## YOF(0001)/YNbO4(22-1) stack
r2SCAN+rVV10 results
work of interfacial separation: 1.85 J m⁻²
shortest nearest-neighbor distance across the interface: 2.26 Å
interface dipole potential step ΔV: -0.35 eV

## WSi2(001)/Ni3P(110) stack
r2SCAN+rVV10 results
work of interfacial separation: 3.20 J m⁻²
shortest nearest-neighbor distance across the interface: 2.18 Å
interfacial contact potential: -0.26 eV

## Ag(001) on Ga2O3(11−20) (corundum structure)
r2SCAN+rVV10 results
remark: this method failed a lab check: a work of adhesion's change between two substrates
work of separation (WoS): 1.07 J m⁻²
work of adhesion W_ad (at most 2γ_metal): 1.07 J m⁻²
θ_c: 100 °

## hexagonal NbN(10-10)/SnF4(001) stack
r2SCAN+rVV10 results
remark: this method failed a lab check: work of separation
work of interfacial separation: 0.37 J m⁻²